Computed values

monoclinic ZrO2 (P21/c), Al on Zr's site next to Cl on O's site, charge -1, spin 1/2, on the O site with 3 Zr at a mean 2.09 Å, about C1 symmetry, nucleus: Zr with 6 O at 2.11 to 2.29 Å and 1 Cl at 2.52 Å, with the most spin / r2SCAN on HSE06 geometries (remark: hardly checked against measurements for such a metal; much of the isotropic part may be the PAW potential's error; the isotropic part is numerically unsure by about 3 MHz; the orbital term is left out, and may be large; the isotropic part lacks core polarization; in a test radical the isotropic part was over 25% off the all-electron value) / ⁹¹Zr Fermi contact term A_iso 44.4 MHz
HfZrO4 (Pc), Ga on Hf's site next to La on Zr's site, polar orthorhombic phase, Hf and Zr in alternate (001) planes, charge -1, spin 1/2, about C1 symmetry, nucleus: Zr with 7 O at 2.05 to 2.30 Å, 2.15 Å from the atom with the most spin / DD-PBE0 on HSE06 geometries (remark: this charge is never the stable one; the isotropic part is numerically unsure by about 3 MHz; the isotropic part lacks core polarization) / ⁹¹Zr Fermi contact term A_iso 13.0 MHz